Computed values

r²SCAN predicts that the scandium manganese cobalt carbide ScMnCoC$_{2}$ in I$\bar{4}$m2 has an occupation n_3d per Sc atom of 1.8, a DOS-weighted average of E − E$_{F}$ over occupied Sc 3d states of -2.78 eV, an occupation n_3d per Mn atom of 5.8, a DOS-weighted average of E − E$_{F}$ over occupied Mn 3d states of -2.52 eV, an occupation n_3d per Co atom of 7.7 and a DOS-weighted average of E − E$_{F}$ over occupied Co 3d states of -2.76 eV.